DFT results

HSE06@PBE run on monoclinic Hf₃S₄Se₂ [C2/m, No. 12], 2D sheet, 1 layer thick finished: ionization potential (IP) = 6.37 eV
revPBE run on tetragonal WO₃ [P-42₁m, No. 113], tantalum substituting for tungsten, 25% Ta doping (remark: doubtful: the moment doesn't fit the electron count, so bands are partly filled on this k-mesh) finished: net spin magnetisation per cell = 0.537 μ_B, largest atomic spin magnetic moment = 0.092 μ_B
DFT-PBEsol run on tetragonal Ga₂Al₃PAs₄ [I-4m2, No. 119] finished: unit cell dimension a = 3.988 Å, c = 28.07 Å, mass per unit volume = 4.100 g/cm³, average nearest-neighbor distance = 2.433 Å, shortest nearest-neighbor distance = 2.394 Å
DFT-PBEsol run on (010) orthorhombic Hf₃CN₂ surface [Immm, No. 71], d_slab = 6.9 Å finished: work function = 2.48 eV
DFT (LDA) run on thiospinel MgCr₂S₄ finished: largest atomic spin magnetic moment = 2.731 μ_B
optB86b-vdW+U run on (100) tetragonal NbTiO₄ surface [I-4m2, No. 119], d_slab = 7.9 Å finished: calculated E_g = 0.00 eV
DFT-PBE run on Ga4AlBi5 [Imm2], (100) surface, 9.0 Å film (remark: doubtful: it includes the strain energy of another functional's geometry) finished: E_surf = 0.31 J m-2
DFT-PBEsol run on tetragonal Na₃PaF₈ [I4/mmm, No. 139], cadmium substituting for sodium (site 1 of 2), 1 of 6 replaced (remark: doubtful) finished: substitution energy = 3.32 eV
DFT-PBE run on trigonal VAlSb [P3₁12, No. 151] finished: mass per unit volume = 6.459 g/cm³, average nearest-neighbor distance = 2.755 Å, unit cell dimension a = 5.020 Å, c = 7.057 Å, average nearest-neighbor distance around Sb (CN = 14) = 3.017 Å
DFT-PBEsol run on orthorhombic MoB₄ [Immm, No. 71], neutral native boron interstitial, 25-atom simulation cell finished: largest host-atom relaxation distance = 0.787 Å
DFT-PBEsol run on (0001) ω-Ti surface, d_slab = 14.9 Å finished: work function = 3.39 eV [experiment: Ti (hcp, P63/mmc): work function = 4.45 eV ((0001) face)]
DFT-r2SCAN run on YNi, thin (001)-oriented layer, t ≈ 11 Å, outermost Ni atoms replaced with Al finished: density of states N(E) averaged over approximately E_F ± 0.2 eV = 0.896 states/eV per atom
DFT-PBEsol run on GaN, silicon substituting for gallium, 25% Si doping finished: unit cell dimension a = 3.165 Å, c = 5.151 Å, average distance from the dopant site to its 4 nearest neighbors = 1.863 Å, relative change in volume per atom = -1.636 %
DFT-PBEsol run on CsCl-type SiRu [Pm-3m, No. 221] finished: density of states N(E) averaged over approximately E_F ± 0.4 eV = 0.163 states/eV per atom
DFT-PBEsol run on cubic FePb₂TaO₆ [Fm-3m, No. 225] finished: unit cell dimension a = 7.978 Å
DFT-PBEsol run on trigonal YSc₃In₄Al₄N₁₂ [P3m1, No. 156] finished: E_form = -0.93 eV atom⁻¹